Simulation summary

We ran r2SCAN+rVV10 on SrTeS3 (Pna2_1) and found that its hole mass in the lightest direction is 0.44 mₑ, its hole mass in the heaviest direction is 0.61 mₑ, its distance from the holes' edge to the other spin's is 0.00 eV and its holes' distance to the next band at their edge is 0.45 eV. We ran r²SCAN on Mo3Be2B2(112) surface (Immm) and found that its work function is 4.85 eV. When the (10-14) surface of CaMgO2 (R-3m) is calculated with the study of adsorption in HSE06+D4 (starting from r2SCAN's structures), the adsorption energy of F by HSE06+D4 is 0.957 eV. We ran the Bethe-Salpeter equation (on r2SCAN's bands) on La24In7SbO48 (Cm) and found that its binding energy of the lowest singlet exciton by the Bethe-Salpeter equation is 0.390 eV. We ran r2SCAN+rVV10 on Sr2CdTeO6 (Fm-3m) and found that its bulk modulus is 138 GPa. We ran r²SCAN on MnCdSb (P4/nmm) and found that its volume is 22.1 Å³/atom. When SbSe (P-3m1) is calculated with r2SCAN+D4, the net moment is 0.00 μB/atom. We ran r²SCAN on SmBi3O6 (Ia-3) and found that its bulk modulus is 125 GPa. We ran r²SCAN on Ta6W3Mo (P2_1/m) and found that its energy of formation is -0.09 eV/atom. When Ag12BiAl11Se12S12 (P1) is calculated with r2SCANh, the calculated band gap is 2.50 eV. When AlN (F-43m) (start: r²SCAN) is calculated with GW (G0W0@r2SCAN), the calculated band gap is 5.35 eV. Measurements on it find a band gap of 5.34 eV (zincblende). When Mg3ZnSe4 (P-43m) is calculated with r2SCAN+rVV10, without spin-orbit coupling, at 300 K, the density-of-states mass of the electrons is 0.20 mₑ and the density-of-states mass of the holes is 3.76 mₑ. We ran r2SCAN+rVV10 on BaAg3Zn2(21-32) surface (P6/mmm) and found that its surface energy is 0.95 J/m2. When the (110) surface of Sr5Mn5O13 (P4/m) is calculated with r²SCAN (remark: with the H2O split), the adsorption energy of H2O on a metal or metalloid ion is -1.51 eV and the adsorption energy of CO on a metal or metalloid ion less that of H2O is 1.28 eV. When AgGa7Si8O28 (P1) is calculated with r²SCAN, the cohesive energy is 5.59 eV/atom. When Ba3ZrNb5O12 (P4/nmm) is calculated with r²SCAN, the volume is 13.7 Å³/atom.